First-principles data

Calculations on theta-aluminum oxide (C2/m) (+3% shear deformation between [010] and [100]) with LDA (remark: doubtful) yield a hole effective mass (harmonic mean over directions) of 3.955 mₑ.

With LDA, we obtain for a 2D sheet of molybdenum ditelluride (both in-plane lattice constants changed by +1%) a hole effective mass (harmonic mean over directions) of 0.648 mₑ, a strain energy of 2.548 meV per atom and a mean in-plane stress (σ<sub>xx</sub> + σ<sub>yy</sub>)/2 (negative in compression) of 1.127 N/m.